Be_i in diamond cubic Si (space group Fd-3m) (charge +1, spin 1/2, about D3d symmetry, nucleus: Si with 4 Si at 2.35 to 2.36 Å, 3.56 Å from the atom with the most spin, mean of 2 alike) was studied in DD-PBE0 on HSE06 geometries (remark: the isotropic part lacks core polarization), where its Si-29 contact hyperfine constant equals -48.4 MHz and its anisotropic ²⁹Si hyperfine constant b (A∥ = a + 2b) equals 0.11 MHz. the gas-phase protolysis GeHF3 + HF → GeF4 + H2 was studied in transition-state theory with Eckart tunneling on PW6B95-D3(BJ)//ωB97X-D3(BJ) (remark: the same calculation in ωB97M-V missed its lab check on rates), where its log₁₀ of the second-order rate constant (cm³ molecule⁻¹ s⁻¹) in the infinite-pressure limit at 100 °C equals -34.2, its log₁₀ of the second-order rate constant (cm³ molecule⁻¹ s⁻¹) in the infinite-pressure limit at 200 °C equals -29.7, its log₁₀ of the second-order rate constant (cm³ molecule⁻¹ s⁻¹) in the infinite-pressure limit at 300 °C equals -26.8 and its log₁₀ of the second-order rate constant (cm³ molecule⁻¹ s⁻¹) in the infinite-pressure limit at 400 °C equals -24.7.